First-principles data

diamond (C), arsenic-magnesium pair (As(C)–Mg(C)), charge -1, atom: As with 3 C at 1.82 Å and 1 Mg at 2.16 Å, part of the defect / r2SCAN ΔSCF (remark: such values missed their lab check; one k-point can split like atoms by about 0.3 eV) / core-level As 3d binding-energy shift (relative to As on C's site at charge +1): -4.29 eV / initial-state part of the As 3d shift (relative to As on C's site at charge +1): -4.23 eV / final-state (screening) part of the As 3d shift (relative to As on C's site at charge +1): -0.06 eV
Al2O3 film on the As-terminated In0.5Ga0.5As(001) substrate, added As atom (bonded to 3 As at 2.46 to 2.48 Å; 8.1 Å into the In0.5Ga0.5As from the interface) at As on Ga's site with added H (charge +1; 8.8 Å into the In0.5Ga0.5As from the interface) in a stack / PBEsol ΔSCF on HSE06 geometries (remark: atoms' shifts narrowly missed their lab check; one small model of the interface; the alloy is an ordered stand-in) / core-level As 3d binding-energy shift (relative to the mean line inside the In0.5Ga0.5As without the defect): 1.12 eV / initial-state part of the As 3d shift (relative to the mean line inside the In0.5Ga0.5As without the defect): 1.14 eV / final-state (screening) part of the As 3d shift (relative to the mean line inside the In0.5Ga0.5As without the defect): -0.02 eV
4H-SiC, arsenic-sulfur pair (As(Si)–S(C)), 4H polytype, charge +1, on the Si site with 4 C at 1.89 to 1.90 Å and the C site with 4 Si at 1.88 to 1.90 Å, atom: As with 3 C at 1.92 Å, 3 Si at 2.51 to 2.52 Å and 1 S at 2.67 Å, part of the defect / HSE06 ΔSCF on r2SCAN geometries (remark: such values missed their lab check) / core-level As 3d binding-energy shift (relative to As on Si's site at charge +1): -1.59 eV